{"formula": "La3Pt4Ge4", "sg": "Immm", "xc": "r²SCAN", "E_form [eV per atom]": -1.1}
{"formula": "vacancy-ordered double perovskite dipotassium hexachloropalladate", "sg": "Fm3̄m", "xc": "QSGW", "minimum direct band gap (QSGW) [eV]": 4.25}